CaSb2O4 (space group I4/mmm) (compare: mixture) was studied in BEEF-vdW against the same mixture (remark: relaxed again to a volume 10% larger than its try's), where its BEEF-vdW energy relative to the mixture of competing phases equals 2 meV atom⁻¹.
gamma-CuBr (space group F-43m) (compare: mixture) was studied in BEEF-vdW against the same mixture (remark: relaxed again to a volume 11% larger than its try's), where its BEEF-vdW energy relative to the mixture of competing phases equals 42 meV atom⁻¹.
ScCo3C (space group Pm-3m) (compare: mixture) was studied in BEEF-vdW against the same mixture, where its BEEF-vdW energy relative to the mixture of competing phases equals -5 meV atom⁻¹.
tetragonal Li3NiOF3 (space group P4/mmm) (compare: mixture) was studied in BEEF-vdW against the same mixture, where its BEEF-vdW energy relative to the mixture of competing phases equals 65 meV atom⁻¹.
CsIF (space group I4/mmm) (compare: mixture) was studied in BEEF-vdW against the same mixture (remark: relaxed again to a volume 15% larger than its try's), where its BEEF-vdW energy relative to the mixture of competing phases equals -3 meV atom⁻¹.
orthorhombic Zn2TcO4 (space group Imm2) (compare: mixture) was studied in BEEF-vdW against the same mixture, where its BEEF-vdW energy relative to the mixture of competing phases equals 42 meV atom⁻¹.
Within BEEF-vdW against the same mixture, cubic PmMg15Sn8 (space group F-43m) (compare: mixture) is found to have a BEEF-vdW energy relative to the mixture of competing phases of 43 meV atom⁻¹.
Within BEEF-vdW against the same mixture, triclinic Li8Sb2O8(O2) (space group P-1) (compare: mixture) is found to have a BEEF-vdW energy relative to the mixture of competing phases of 34 meV atom⁻¹.